Relaxed structures from a DFT study of interstitial K in InAl7N8 (Cm)

They can include metastable forms and reference structures, such as a clean host or a free molecule. Learned potentials proposed many of the starting structures, and made any amorphous part.

A periodic cell (Al28In4KN32, charge +1), relaxed in r2SCAN with forces of up to 0.17 eV/Å left:
65
Lattice="-5.0701 6.3149 5.4776 5.0701 6.3149 -5.4776 -5.1002 6.3149 -5.4806" pbc="T T T"
In 0.003 12.525 -10.849
Al -0.133 11.051 -8.158
N -0.9 9.497 -7.408
N -0.617 12.639 -7.294
Al -2.525 12.68 -7.279
Al -2.823 9.571 -7.183
Al -0.018 6.375 -5.469
N 1.918 6.363 -5.494
In 0.03 9.441 -5.537
N 2.144 9.444 -5.486
Al 0.039 12.486 -5.506
N -2.536 15.742 -5.454
N -2.976 6.254 -5.375
In -5.09 12.704 -5.445
N -2.924 12.688 -5.427
Al -5.079 9.483 -5.347
N -3.17 9.483 -5.336
Al -2.05 14.13 -4.585
N -0.657 7.803 -4.471
Al -2.528 7.871 -4.512
Al 2.552 7.892 -4.528
N -5.747 7.964 -4.48
N -5.736 10.981 -4.475
Al -2.529 11.076 -4.504
N -0.66 11.121 -4.465
N -5.89 17.2 -4.412
K -4.193 15.175 -3.745
Al -5.082 7.879 -2.753
Al -5.097 11.107 -2.754
N -3.178 4.657 -2.71
Al 0.036 4.829 -2.664
N 1.896 4.829 -2.66
N -3.199 7.852 -2.731
Al -0.026 7.879 -2.72
N 1.902 7.884 -2.715
Al 0.003 10.958 -2.72
N -3.193 11.121 -2.727
Al -6.284 14.155 -2.68
N -2.285 14.222 -2.725
N -5.68 9.481 -2.082
Al -2.66 9.481 -1.972
N -0.711 6.344 -1.924
N -0.722 9.426 -1.855
N -0.538 12.47 -1.86
Al -2.271 3.188 -1.756
Al -2.59 6.273 -1.837
Al -7.576 9.427 -1.842
N -5.799 12.599 -1.79
Al -2.434 12.615 -1.809
N -0.363 3.247 -1.724
Al -7.763 12.438 -1.713
N -3.176 6.145 -0.051
In -5.171 9.588 -0.086
Al -1.057 9.423 -0.029
N -2.974 9.534 -0.05
Al -2.503 4.692 0.948
Al -3.066 7.778 0.904
N -5.208 7.74 0.965
N -1.127 7.878 0.968
Al -7.459 11.042 0.992
Al -2.679 11.151 1.004
N -5.591 11.246 1.069
N -3.17 4.642 2.752
Al -5.267 7.84 2.872
N -3.115 7.831 2.902

A periodic cell (Al28In4KN32, charge -1), relaxed in r2SCAN with forces of up to 0.28 eV/Å left:
65
Lattice="-5.0701 6.3149 5.4776 5.0701 6.3149 -5.4776 -5.1002 6.3149 -5.4806" pbc="T T T"
Al 0.007 10.983 -8.269
N -0.719 9.449 -7.487
N -0.485 12.588 -7.45
Al -2.597 9.483 -7.272
Al -2.376 12.668 -7.346
K -4.155 14.566 -5.875
Al 0.004 6.38 -5.455
N 1.914 6.376 -5.475
N 2.013 9.425 -5.53
In -0.067 9.487 -5.52
Al -0.238 12.594 -5.477
N -2.275 12.823 -5.522
In -5.055 18.828 -5.478
N -2.952 6.296 -5.431
Al -5.143 9.468 -5.403
N -3.168 9.493 -5.433
In -5.208 12.297 -5.294
Al -2.555 7.905 -4.551
Al 2.56 7.932 -4.553
Al -2.627 11.207 -4.594
N -0.693 7.803 -4.5
N -5.73 7.924 -4.528
N -5.885 17.228 -4.459
N -0.687 11.093 -4.41
Al -2.099 14.275 -4.418
N -6.079 10.663 -4.31
N -3.15 4.706 -2.756
Al -5.037 7.856 -2.806
N -3.167 7.877 -2.763
Al -0.108 7.872 -2.772
Al -5.081 11.057 -2.796
Al -5.158 14.178 -2.807
N -3.159 14.245 -2.805
N 1.922 7.934 -2.731
Al -0.085 11.037 -2.678
N -3.195 11.095 -2.742
Al 0.022 4.817 -2.587
N 1.923 4.791 -2.629
N -5.564 9.436 -2.025
Al -2.674 9.49 -1.963
N -0.76 6.36 -1.882
Al -7.429 9.551 -1.909
N -0.744 12.628 -1.927
Al -2.524 3.165 -1.837
N -0.6 3.181 -1.776
Al -2.644 6.301 -1.797
N -0.764 9.456 -1.816
Al -7.578 12.603 -1.776
N -5.662 12.602 -1.804
Al -2.621 12.657 -1.846
N -3.293 6.215 -0.006
N -2.967 9.51 -0.002
N -7.433 9.568 0.038
In -5.144 9.577 -0.001
Al -1.128 9.414 0.071
Al -2.742 4.673 0.963
Al -2.913 7.744 1.044
Al -7.416 11.119 1.003
Al -2.69 11.172 1.022
N -5.303 7.823 1.129
N -1.005 7.868 1.061
N -5.523 11.299 1.119
N -3.237 4.746 2.844
Al -5.022 7.886 2.924
N -3.168 7.861 2.938

A periodic cell (Al28In4KN32, atomic moments summing to 0.6 μB), relaxed in r2SCAN with forces of up to 0.17 eV/Å left:
65
Lattice="-5.0701 6.3149 5.4776 5.0701 6.3149 -5.4776 -5.1002 6.3149 -5.4806" pbc="T T T"
In -0.001 12.514 -10.841
Al -0.133 11.034 -8.175
N -0.912 9.502 -7.387
N -0.593 12.636 -7.339
Al -2.503 12.676 -7.288
Al -2.84 9.579 -7.166
Al -0.013 6.375 -5.459
N 1.925 6.363 -5.495
In 0.048 9.427 -5.531
N 2.161 9.453 -5.486
Al -0.012 12.48 -5.512
In -5.04 12.839 -5.482
N -2.977 6.245 -5.353
N -2.731 12.64 -5.44
Al -5.079 9.517 -5.347
N -3.168 9.482 -5.32
Al -2.034 14.13 -4.58
N -0.646 7.797 -4.451
Al -2.519 7.868 -4.5
Al 2.562 7.897 -4.535
N -5.739 7.977 -4.503
N -5.721 11.044 -4.515
Al -2.486 11.061 -4.495
N -0.619 11.087 -4.449
N -5.89 17.17 -4.431
K -4.216 15.137 -3.753
Al -5.083 7.887 -2.774
Al -5.104 11.137 -2.784
N -3.192 4.64 -2.715
Al 0.031 4.83 -2.664
N 1.896 4.827 -2.668
N -3.209 7.858 -2.733
Al -0.028 7.866 -2.671
N 1.914 7.88 -2.731
Al 0.013 10.949 -2.712
N -3.2 11.132 -2.736
N -2.283 14.224 -2.719
Al -6.331 14.161 -2.65
N -5.684 9.495 -2.112
N -0.768 6.313 -1.957
Al -2.674 9.491 -1.977
N -0.758 9.439 -1.88
N -0.54 12.464 -1.857
Al -2.272 3.192 -1.761
Al -2.622 6.267 -1.834
Al -7.579 9.419 -1.839
N -5.809 12.605 -1.772
Al -2.434 12.612 -1.813
N -0.363 3.25 -1.724
Al -7.77 12.433 -1.691
N -3.22 6.143 -0.057
N -2.985 9.541 -0.07
In -5.172 9.591 -0.111
N -7.564 9.432 0.03
Al -1.042 9.356 -0.04
Al -2.492 4.72 0.936
Al -3.122 7.775 0.924
N -5.192 7.75 0.978
N -1.249 7.884 1.036
Al -7.448 11.035 1.005
Al -2.676 11.133 0.992
N -5.578 11.241 1.063
N -3.159 4.643 2.759
Al -5.258 7.84 2.889
N -3.163 7.825 2.966

A periodic cell (Al28In4KN32, charge +1), relaxed in r2SCAN with forces of up to 0.12 eV/Å left:
65
Lattice="-5.0701 6.3149 5.4776 5.0701 6.3149 -5.4776 -5.1002 6.3149 -5.4806" pbc="T T T"
Al -0.142 11.109 -8.153
N -0.712 9.472 -7.437
Al -2.608 9.472 -7.259
Al -2.528 12.678 -7.266
N -0.614 12.669 -7.261
N 1.898 6.403 -5.482
In 0.02 9.473 -5.471
N 2.121 9.472 -5.472
In -5.085 12.712 -5.451
In -5.085 18.861 -5.453
N -2.954 6.268 -5.439
Al 0.01 6.391 -5.443
Al -5.117 9.472 -5.432
N -3.168 9.472 -5.427
Al 0.009 12.553 -5.443
N -2.954 12.676 -5.439
N -0.678 7.808 -4.452
Al -2.548 7.884 -4.539
Al 2.562 7.914 -4.527
N -5.735 7.968 -4.504
N -5.736 10.975 -4.504
Al -2.548 11.059 -4.539
N -0.678 11.136 -4.452
Al -2.235 14.123 -4.509
N -6.036 14.25 -4.405
K -4.213 15.787 -4.398
N -6.036 17.325 -4.405
N -3.174 4.731 -2.76
Al -5.075 7.877 -2.778
N -3.19 7.858 -2.75
Al -5.075 11.067 -2.777
N -3.174 14.216 -2.759
Al -0.029 7.897 -2.7
N 1.906 7.907 -2.704
Al -0.03 11.047 -2.7
N -3.19 11.086 -2.75
Al -5.212 14.15 -2.675
Al 0.02 4.769 -2.614
N 1.896 4.775 -2.589
N -5.637 9.472 -2.107
Al -2.673 9.472 -1.976
N -0.713 6.339 -1.924
Al -7.524 9.472 -1.866
N -0.713 12.605 -1.924
Al -2.495 3.158 -1.814
N -0.587 3.157 -1.804
Al -2.594 6.301 -1.825
N -0.715 9.472 -1.801
Al -7.598 12.581 -1.789
N -5.685 12.59 -1.783
Al -2.595 12.643 -1.826
In -5.173 9.472 -0.065
N -3.172 6.227 -0.004
N -7.381 9.472 -0.008
N -2.997 9.472 -0.012
Al -1.171 9.472 0.008
Al -2.509 4.716 0.951
Al -2.813 7.759 1.038
Al -7.305 11.136 0.968
Al -2.813 11.186 1.037
N -5.451 7.706 1.073
N -5.45 11.237 1.073
N -3.164 4.722 2.774
Al -5.05 7.859 2.864
N -3.175 7.855 2.889

A periodic cell (Al28In4KN32, atomic moments summing to 0.6 μB), relaxed in r2SCAN with forces of up to 0.14 eV/Å left:
65
Lattice="-5.0701 6.3149 5.4776 5.0701 6.3149 -5.4776 -5.1002 6.3149 -5.4806" pbc="T T T"
Al -0.001 11.109 -8.176
N -0.695 9.589 -7.385
Al -2.534 12.689 -7.273
Al -2.716 15.811 -7.282
Al -2.539 9.571 -7.243
N -0.567 12.688 -7.229
N -2.99 6.334 -5.45
N 1.962 6.366 -5.457
N 2.125 9.464 -5.461
N -3.174 12.729 -5.477
N -3.467 15.877 -5.504
Al -5.065 9.463 -5.427
N -3.124 9.541 -5.429
In 0.015 9.542 -5.43
Al -2.549 11.184 -4.564
N -0.637 11.346 -4.551
N -0.648 7.783 -4.533
Al -2.527 7.92 -4.547
Al 2.575 7.912 -4.518
N -5.721 8.018 -4.467
Al -3.806 14.283 -4.55
K -1.589 14.487 -4.511
N -5.695 10.861 -4.384
N -5.646 14.269 -4.44
N -5.722 17.408 -4.41
Al -0.006 4.733 -2.778
Al 0.022 7.91 -2.802
N -3.125 11.105 -2.764
Al -0.004 11.174 -2.803
N -3.177 4.721 -2.721
N 1.912 4.783 -2.714
Al -5.115 7.938 -2.709
N -3.178 7.942 -2.732
N 1.909 7.897 -2.735
N -3.36 14.277 -2.682
Al -5.052 10.999 -2.64
Al -5.306 14.238 -2.551
N -0.674 6.341 -2.097
N -0.691 12.772 -2.066
N -0.548 9.539 -2.015
Al -2.533 6.317 -1.946
N -5.899 9.433 -1.92
Al -2.436 9.528 -1.936
Al -2.625 12.706 -1.857
N -0.539 3.14 -1.833
Al -2.524 3.163 -1.815
Al -7.519 12.588 -1.758
N -5.651 12.579 -1.768
In -4.664 9.742 -0.187
In -0.245 6.148 -0.113
N -2.829 6.171 -0.078
Al -0.408 9.615 -0.063
Al -4.745 6.336 -0.036
N -2.405 9.512 -0.043
Al -5.081 12.558 0.049
N -4.485 7.9 0.939
Al -7.723 11.042 0.927
Al -2.448 4.66 0.991
Al -2.591 7.887 0.962
N -5.839 11.082 1.017
Al -2.47 11.14 0.968
N -3.166 4.804 2.748
Al -4.723 7.93 2.803
N -2.85 7.906 2.948
In -5.059 6.372 5.41

A periodic cell (Al28In4KN32, atomic moments summing to 0.6 μB), relaxed in r2SCAN with forces of up to 0.21 eV/Å left:
65
Lattice="-5.0701 6.3149 5.4776 5.0701 6.3149 -5.4776 -5.1002 6.3149 -5.4806" pbc="T T T"
Al 0.28 11.098 -8.23
Al 2.413 9.48 -7.379
N 0.509 9.478 -7.321
N -0.6 12.542 -7.324
Al -2.566 12.585 -7.337
Al -2.648 15.795 -7.332
K -1.657 9.476 -7.175
N 1.908 6.32 -5.465
Al -0.058 6.393 -5.5
N -3.031 12.604 -5.532
Al -0.057 12.565 -5.499
N -3.192 15.794 -5.472
N -3.5 9.48 -5.426
Al -5.153 15.795 -5.405
In 0.359 9.479 -5.174
Al -2.513 14.169 -4.656
N -0.807 7.802 -4.523
Al 2.565 7.849 -4.495
Al -2.692 7.931 -4.543
Al -2.691 11.028 -4.544
N -0.807 11.157 -4.523
N -5.756 7.87 -4.395
N -5.756 11.088 -4.395
N -5.771 14.363 -4.348
N -5.772 17.227 -4.347
N -2.925 4.897 -2.851
Al -0.256 4.911 -2.849
Al -0.022 7.966 -2.791
Al -0.022 10.994 -2.791
N -2.925 14.062 -2.85
Al -4.789 14.173 -2.753
N 1.692 4.763 -2.735
Al -5.127 7.887 -2.686
N 1.903 7.855 -2.707
N -3.229 7.953 -2.697
N -3.228 11.003 -2.697
Al -5.127 11.073 -2.686
N -0.602 3.164 -1.964
N -0.716 6.448 -1.958
N -5.833 9.479 -1.978
N -0.72 12.511 -1.958
Al -7.638 12.689 -1.86
Al 1.214 3.165 -1.799
Al -2.565 6.417 -1.835
Al -2.513 9.478 -1.817
N -0.605 9.48 -1.776
Al -2.568 12.54 -1.834
N -5.672 12.731 -1.847
N -8.102 12.67 -0.055
N -2.456 3.163 0.001
N -3.161 6.322 0.011
In -0.019 6.393 -0.011
In -5.045 9.478 -0.044
N -2.947 9.479 0.02
In -0.019 12.567 -0.013
Al -0.444 3.164 0.187
Al -7.582 11.104 0.82
N -5.737 7.756 0.854
N -5.737 11.202 0.854
Al -2.504 4.793 0.981
Al -2.576 7.909 0.992
Al -2.578 11.049 0.993
Al -5.325 7.731 2.629
N -3.378 7.881 2.741
N -3.167 4.789 2.769

A periodic cell (Al28In4KN32, charge +1), relaxed in r2SCAN with forces of up to 0.22 eV/Å left:
65
Lattice="-5.0701 6.3149 5.4776 5.0701 6.3149 -5.4776 -5.1002 6.3149 -5.4806" pbc="T T T"
Al -0.053 11.062 -8.18
Al -2.609 9.482 -7.363
N -0.728 9.492 -7.438
N -0.719 12.642 -7.374
Al -2.578 12.625 -7.318
Al -2.768 15.734 -7.04
N -2.99 6.337 -5.469
Al -0.085 6.306 -5.454
In -5.093 6.374 -5.454
Al -4.977 9.468 -5.512
N -3.086 9.497 -5.53
In 0.053 9.516 -5.481
In -5.1 12.626 -5.468
N -2.99 12.668 -5.468
Al -0.23 12.821 -5.534
N 2.166 9.3 -5.384
N -3.284 15.795 -5.293
Al 2.409 7.681 -4.566
Al -2.491 7.943 -4.622
N -0.63 7.806 -4.486
Al -2.506 11.08 -4.549
N -0.594 11.253 -4.495
N -5.837 14.305 -4.472
N -5.848 8.098 -4.41
N -5.538 10.853 -4.412
Al -2.635 14.236 -4.435
N -5.767 17.32 -4.443
N -3.185 8.058 -2.91
Al -0.074 4.772 -2.732
N 1.842 4.77 -2.727
Al -5.062 7.896 -2.675
Al -0.052 7.903 -2.723
N 1.882 7.907 -2.706
Al -4.971 11.108 -2.671
N -3.108 11.083 -2.733
Al 0.017 11.071 -2.711
Al -5.143 14.238 -2.716
N -3.203 4.776 -2.616
N -3.232 14.236 -2.649
Al -2.684 6.521 -1.95
N -5.896 9.498 -2.023
N -0.776 6.347 -1.937
Al -2.494 9.522 -1.854
N -0.69 12.651 -1.94
Al -2.493 3.15 -1.757
N -0.575 3.174 -1.802
N -0.583 9.483 -1.809
Al -7.593 12.59 -1.833
N -5.68 12.636 -1.821
Al -2.58 12.646 -1.823
N -3.596 7.13 -0.428
In -5.058 9.472 -0.022
N -2.96 9.684 -0.04
N -3.217 12.56 -0.016
Al -0.119 9.503 0.075
K -2.779 5.344 0.626
Al -2.622 8.097 0.853
Al -7.664 11.077 1.018
Al -2.54 11.117 0.977
N -5.793 11.163 1.001
N -5.874 7.89 1.055
Al -1.797 3.444 1.716
Al -5.106 7.899 2.738
N -3.187 7.864 2.699
N -3.128 4.612 2.919

A periodic cell (Al28In4KN32, atomic moments summing to 0.6 μB), relaxed in r2SCAN with forces of up to 0.30 eV/Å left:
65
Lattice="-5.0701 6.3149 5.4776 5.0701 6.3149 -5.4776 -5.1002 6.3149 -5.4806" pbc="T T T"
Al -0.055 11.071 -8.209
N -0.724 9.487 -7.477
Al -2.603 9.47 -7.37
Al -2.585 12.611 -7.303
N -0.723 12.627 -7.348
Al -2.759 15.712 -7.037
Al -0.123 6.288 -5.457
In -5.016 6.505 -5.502
Al -4.948 9.308 -5.518
N -3.029 9.524 -5.532
In 0.018 9.507 -5.503
In -5.093 12.587 -5.468
N -2.984 12.658 -5.453
Al -0.217 12.813 -5.518
N 2.121 9.297 -5.395
N -3.273 15.772 -5.287
Al -2.524 7.913 -4.655
Al 2.343 7.687 -4.532
N -0.646 7.799 -4.484
Al -2.486 11.076 -4.541
N -0.574 11.243 -4.499
N -5.822 14.302 -4.494
N -5.731 17.38 -4.49
N -5.506 10.791 -4.441
Al -2.617 14.22 -4.426
N -5.995 8.118 -4.293
N -3.209 8.039 -2.923
Al -0.064 4.755 -2.717
N 1.857 4.761 -2.732
Al -5.098 7.893 -2.657
Al -0.079 7.884 -2.714
N 1.827 7.873 -2.657
Al 0.018 11.047 -2.717
Al -4.969 11.075 -2.688
N -3.113 11.065 -2.733
Al -5.134 14.228 -2.735
N -3.21 4.765 -2.628
N -3.229 14.223 -2.649
Al -2.697 6.506 -1.962
N -5.892 9.504 -1.974
N -0.718 12.594 -1.971
N -0.793 6.327 -1.93
Al -2.5 9.505 -1.863
N -5.659 12.62 -1.855
Al -2.501 3.142 -1.752
N -0.595 3.178 -1.806
N -0.594 9.469 -1.813
Al -7.57 12.557 -1.846
Al -2.585 12.627 -1.814
N -3.585 7.127 -0.43
In -5.029 9.454 0.006
N -2.928 9.683 -0.039
N -7.928 12.567 -0.011
N -3.245 12.561 -0.013
Al -0.108 9.522 0.065
K -2.764 5.332 0.611
Al -2.606 8.095 0.851
Al -7.629 11.039 1.021
N -5.759 11.135 1.023
Al -2.513 11.135 0.961
N -5.854 7.874 1.084
Al -1.8 3.439 1.694
N -3.164 7.841 2.687
Al -5.096 7.872 2.796
N -3.121 4.581 2.899

A periodic cell (Al28In4KN32, charge -1), relaxed in r2SCAN with forces of up to 0.12 eV/Å left:
65
Lattice="-5.0701 6.3149 5.4776 5.0701 6.3149 -5.4776 -5.1002 6.3149 -5.4806" pbc="T T T"
In -0.012 12.511 -10.828
Al -0.119 11.025 -8.202
N -0.534 12.643 -7.475
N -0.922 9.504 -7.407
Al -2.465 12.691 -7.283
Al -2.844 9.595 -7.163
In 0.047 9.398 -5.555
Al -0.016 6.374 -5.46
N 1.924 6.372 -5.496
N 2.145 9.442 -5.502
Al -0.186 12.472 -5.501
N -2.145 12.619 -5.48
In -5.013 12.786 -5.47
N -2.984 6.245 -5.328
N -3.168 9.515 -5.319
Al -5.092 9.551 -5.35
Al -1.98 14.158 -4.566
N -0.653 7.785 -4.455
Al -2.52 7.883 -4.498
Al 2.561 7.909 -4.535
N -5.74 7.996 -4.535
N -5.824 11.007 -4.499
Al -2.423 11.088 -4.499
N -0.548 10.976 -4.372
N -5.904 17.157 -4.442
K -4.24 15.098 -3.784
Al -5.074 7.908 -2.811
N -3.196 11.149 -2.756
Al -5.115 11.153 -2.817
N -3.204 4.613 -2.724
N 1.884 4.844 -2.666
Al -0.047 7.837 -2.662
N -3.209 7.892 -2.744
N 1.909 7.889 -2.73
Al 0.029 10.911 -2.656
Al -6.356 14.163 -2.674
N -2.285 14.233 -2.717
Al 0.012 4.86 -2.642
N -5.679 9.503 -2.116
N -0.858 6.316 -1.97
Al -2.669 9.512 -1.993
N -0.546 12.456 -1.852
Al -2.275 3.195 -1.765
Al -2.692 6.265 -1.832
Al -7.566 9.417 -1.831
N -0.744 9.4 -1.821
N -5.811 12.615 -1.773
Al -2.435 12.622 -1.822
N -0.369 3.262 -1.722
Al -7.761 12.426 -1.661
N -3.322 6.131 -0.065
In -5.174 9.605 -0.117
N -3.008 9.576 -0.1
Al -1.122 9.349 -0.01
N -7.576 9.435 0.039
Al -2.571 4.722 0.936
Al -3.164 7.751 0.914
N -5.129 7.808 1.025
N -1.304 7.866 1.015
Al -7.445 11.033 1.021
Al -2.688 11.144 0.994
N -5.575 11.245 1.067
N -3.158 4.643 2.801
Al -5.231 7.846 2.913
N -3.162 7.815 3.019

A periodic cell (Al56In8KN64, charge -1), relaxed in r2SCAN with forces of up to 0.11 eV/Å left:
129
Lattice="-10.1702 -6.3149 -0.003 10.1702 -6.3149 0.003 0.0301 -6.3149 10.9582" pbc="T T T"
N 1.944 -9.475 0.035
In 5.061 -9.445 0.005
N -3.198 -6.362 0.021
N -8.018 -6.302 0.024
Al -5.104 -6.293 0.036
Al 4.845 -6.287 0.014
N 6.962 -6.306 0.002
N -2.935 -3.161 0.001
N 2.631 -3.068 0.031
In 0.036 -0.071 0.018
Al -0.044 -9.53 0.084
Al -1.045 -3.157 0.085
In -0.03 -6.711 0.197
Al -2.594 -11.055 0.947
Al 2.484 -7.756 0.9
N -0.671 -11.031 1.022
Al 2.561 -11.024 0.966
Al -2.676 -7.984 1.005
Al -7.475 -7.837 0.986
Al 7.474 -7.761 1.025
Al -2.69 -4.876 1.042
N -5.714 -4.826 1.024
N 4.468 -7.818 1.071
N -5.605 -7.685 1.097
N 4.761 -4.787 1.133
N -0.874 -4.717 1.069
Al 2.942 -4.671 1.063
N -0.792 -1.666 1.07
N -0.912 -8.303 1.207
Al -0.001 -4.759 2.707
N 1.948 -4.703 2.719
N -3.069 -11.074 2.835
Al -0.01 -11.055 2.763
Al 5.04 -11.067 2.799
N 1.919 -11.029 2.771
N -8.247 -7.908 2.754
Al -5.068 -7.857 2.828
Al 0.004 -7.945 2.779
N 1.93 -7.903 2.783
Al 5.063 -7.872 2.794
N 6.976 -7.87 2.832
N -3.234 -4.776 2.835
Al 0.004 -1.631 2.753
Al -4.955 -11.051 2.853
N -3.189 -7.88 2.857
N 4.395 -6.288 3.544
N -0.69 -3.193 3.518
N -0.648 -9.507 3.601
N -5.819 -6.306 3.561
Al 2.503 -6.306 3.647
N -0.53 -12.67 3.687
Al -2.44 -12.64 3.692
Al 2.477 -12.624 3.667
Al -7.556 -9.468 3.652
N -5.635 -9.468 3.7
Al -2.523 -9.47 3.684
Al 2.602 -9.455 3.652
N 4.516 -9.466 3.69
Al 7.587 -9.485 3.668
Al -2.469 -6.329 3.684
N -0.55 -6.327 3.684
Al 0.022 -12.651 5.524
In -5.04 -12.618 5.481
N -2.931 -12.646 5.505
N 1.958 -12.62 5.521
In -10.137 -9.476 5.473
N -8.027 -9.469 5.48
Al -5.072 -9.473 5.524
N -3.118 -9.478 5.529
In 0.075 -9.48 5.525
N 2.172 -9.459 5.493
Al 5.107 -9.46 5.515
N 7.067 -9.469 5.522
In -5.029 -6.318 5.483
N -2.919 -6.315 5.506
Al 0.022 -6.319 5.523
N 1.965 -6.304 5.507
Al 2.576 -14.209 6.434
Al -2.521 -11.068 6.427
Al 7.703 -11.053 6.438
Al -7.602 -11.042 6.437
Al 2.609 -11.034 6.424
Al -2.486 -7.891 6.429
Al 2.59 -7.879 6.431
Al -2.472 -14.209 6.453
N -0.597 -14.103 6.527
N -0.651 -11.186 6.473
N -5.724 -10.935 6.496
N 4.482 -10.93 6.46
N -5.722 -8.015 6.467
N 4.468 -7.986 6.485
N -0.612 -7.783 6.514
N -0.598 -4.855 6.503
Al -4.995 -14.194 8.2
N -3.107 -14.208 8.24
N 1.965 -14.17 8.248
N -3.192 -11.066 8.227
Al -0.035 -11.101 8.181
Al -5.097 -11.045 8.234
N 1.952 -11.015 8.214
Al 5.207 -11.031 8.17
N 7.095 -11.034 8.221
Al -5.052 -7.907 8.186
N -3.158 -7.905 8.205
N 1.946 -7.872 8.249
Al 0.04 -14.168 8.298
N -8.23 -11.061 8.251
Al 10.186 -11.073 8.264
Al 0.013 -7.891 8.265
N 4.564 -9.463 8.884
N 4.656 -12.617 8.992
N -5.75 -9.461 8.994
Al -2.59 -9.479 9.011
N -0.677 -6.333 9.024
Al -2.463 -15.787 9.143
Al -7.554 -12.623 9.145
N -5.637 -12.635 9.142
N -0.685 -12.611 9.063
Al 2.753 -12.606 9.07
N -0.688 -9.479 9.126
Al 2.732 -9.397 9.08
N -0.536 -15.791 9.168
Al 2.508 -15.772 9.15
Al -2.549 -12.635 9.155
Al 7.582 -12.631 9.151
K 0.975 -10.803 10.492
N -2.993 -15.817 10.925
In -5.115 -15.716 10.923
N 2.846 -12.464 10.901

A periodic cell (Al56In8KN64, charge -1), relaxed in r2SCAN with forces of up to 0.19 eV/Å left:
129
Lattice="-10.1702 -6.3149 -0.003 10.1702 -6.3149 0.003 0.0301 -6.3149 10.9582" pbc="T T T"
N -2.956 -9.454 0.003
N 1.961 -9.485 0.049
Al -5.167 -6.355 0.016
N -8.045 -6.318 0.029
N 2.44 -3.17 0.023
In -0.01 -0.035 0.03
Al -0.036 -9.448 0.062
In 0.22 -6.135 0.122
Al -7.518 -7.891 0.947
Al -2.514 -7.896 0.936
Al 2.869 -4.857 0.89
Al -2.912 -4.825 0.909
Al 2.559 -11.057 0.977
Al -2.619 -11.049 0.961
N -0.685 -10.948 1.022
N -0.659 -7.965 0.998
Al 2.653 -7.91 0.982
Al 7.448 -7.784 1.013
N -5.682 -4.86 1.043
N 4.735 -4.854 1.018
N -1.148 -4.664 1.032
N 4.58 -7.901 1.124
N -5.678 -7.748 1.075
N -0.821 -1.668 1.067
K 0.831 -3.596 1.703
Al 0.01 -7.862 2.717
Al -0.113 -14.136 2.821
N -3.169 -11.075 2.814
Al 5.046 -11.086 2.833
Al -0.014 -10.999 2.756
N 1.918 -11.03 2.779
N -8.291 -7.906 2.784
Al -5.054 -7.884 2.782
N -3.169 -7.915 2.764
N 1.942 -7.899 2.78
Al 5.11 -7.915 2.845
N 6.986 -7.84 2.841
Al -1.095 -4.772 2.821
Al 4.998 -4.774 2.812
N 2.54 -4.733 2.783
N -3.154 -4.788 2.888
N -0.683 -9.435 3.527
N 4.479 -6.401 3.618
N -5.799 -6.326 3.557
N -0.86 -3.104 3.588
Al -2.506 -12.583 3.704
N -0.581 -12.573 3.719
Al 2.475 -12.637 3.671
Al -7.42 -9.476 3.712
Al -2.579 -9.504 3.657
Al 2.59 -9.463 3.677
N 4.531 -9.506 3.725
N -5.536 -9.417 3.738
N -0.694 -6.34 3.711
Al 2.594 -6.317 3.671
Al 7.441 -9.361 3.79
Al -2.611 -6.489 3.782
In -5.014 -12.641 5.542
N -2.911 -12.641 5.536
N 1.95 -12.629 5.526
In 5.055 -12.639 5.529
N -8.032 -9.482 5.493
Al -5.035 -9.481 5.543
N -3.088 -9.489 5.538
In 0.02 -9.483 5.491
N 2.131 -9.471 5.502
Al 0 -6.316 5.519
N 1.936 -6.321 5.508
In 0.046 -3.173 5.47
Al 0.005 -12.624 5.569
Al 5.043 -9.466 5.575
N 6.987 -9.457 5.596
N -3.002 -6.334 5.563
Al 2.552 -14.225 6.446
Al -7.611 -11.063 6.433
Al -2.484 -14.205 6.491
N -0.61 -14.114 6.519
Al -2.482 -11.073 6.465
Al 7.657 -11.055 6.464
Al 2.555 -11.041 6.463
N -5.735 -10.942 6.488
N 4.427 -10.933 6.497
N -5.747 -8.044 6.474
N 4.417 -7.994 6.522
Al -2.497 -7.903 6.453
Al 2.544 -7.894 6.458
N -0.629 -7.778 6.507
N -0.641 -4.853 6.491
N -0.611 -11.163 6.557
N 1.93 -14.191 8.244
N -8.256 -11.081 8.245
Al -5.122 -11.068 8.227
N -3.217 -11.08 8.232
Al 5.167 -11.028 8.202
N 7.068 -11.024 8.248
Al -5.073 -7.914 8.18
N -3.177 -7.909 8.206
Al 5.115 -7.913 8.238
N -3.149 -14.224 8.259
Al 0.014 -14.17 8.293
Al 0.027 -11.1 8.336
N 1.942 -11.067 8.261
Al 10.166 -11.081 8.253
Al -0.007 -7.899 8.263
N 1.904 -7.91 8.266
N 4.483 -9.483 8.938
N 4.644 -12.63 8.973
N -5.791 -9.477 8.961
Al -2.613 -9.485 8.989
N -0.695 -6.335 9.022
Al 2.477 -15.784 9.136
Al -7.599 -12.654 9.138
N -5.688 -12.645 9.138
N -0.71 -12.643 9.072
Al 2.713 -12.638 9.085
Al 7.566 -12.633 9.15
N -0.698 -9.479 9.116
Al -2.456 -15.785 9.156
N -0.531 -15.797 9.156
Al -2.566 -12.652 9.157
Al 2.595 -9.493 9.158
In -5.072 -15.752 10.931
N 2.903 -12.755 10.883
N -3.252 -12.697 10.945
Al 4.922 -12.688 10.945
In -5.121 -9.482 10.901
Al -1 -9.486 10.947
N -2.967 -9.432 10.896
N 7.006 -12.628 10.956
